Calculated properties

[DFT-PBEsol] Ga6PNAs3Sb in Pm: isotropic aggregate VS = 2.819 km s⁻¹, Debye characteristic temperature from elastic data = 339.1 K
[DFT-PBEsol] ordered Cs0.5Rb0.5AuS2 in P4/m: isotropic aggregate VS = 1.508 km s⁻¹, Debye characteristic temperature from elastic data = 166.2 K
[PBEsol+D3(BJ)] CaLiNaBr4 in Cm: isotropic aggregate VS = 1.667 km s⁻¹, Debye characteristic temperature from elastic data = 188.8 K
[Stillinger-Weber (force field)] ordered Cd0.25Hg0.75S0.25Se0.75 in Amm2: isotropic aggregate VS = 1.758 km s⁻¹, Debye characteristic temperature from elastic data = 194.7 K
[DFT-PBEsol] BiAg3O4 in P-43n: isotropic aggregate VS = 0.899 km s⁻¹, Debye characteristic temperature from elastic data = 126.7 K
[SevenNet-0 (machine-learned potential)] Ti8Al3Ga3 in C2/m: isotropic aggregate VS = 2.900 km s⁻¹, Debye characteristic temperature from elastic data = 380.8 K
[DFT-PBEsol] FeCo2Pt3Ni2 in P4mm: isotropic aggregate VS = 2.494 km s⁻¹, Debye characteristic temperature from elastic data = 359.6 K
[PET-OMat-S (machine-learned potential)] Ti6CrMn3Ir2 in Amm2: isotropic aggregate VS = 2.969 km s⁻¹, Debye characteristic temperature from elastic data = 410.3 K
[MACE-MPA-0 (machine-learned potential)] ordered Cr3Sn0.25Si0.75 in Fm-3: isotropic aggregate VS = 4.019 km s⁻¹, Debye characteristic temperature from elastic data = 583.6 K
[MACE-MPA-0 (machine-learned potential)] ordered Hf1.5Ti0.5Pt3Ni3 in Fmm2: isotropic aggregate VS = 2.644 km s⁻¹, Debye characteristic temperature from elastic data = 360.6 K
[DFT-PBEsol] Ba3WO6 in C2/m: isotropic aggregate VS = 1.850 km s⁻¹, Debye characteristic temperature from elastic data = 244.3 K
[PET-MAD-S 1.6 (machine-learned potential)] BiTi8Hf4Sb3 in Cm: isotropic aggregate VS = 2.061 km s⁻¹, Debye characteristic temperature from elastic data = 254.8 K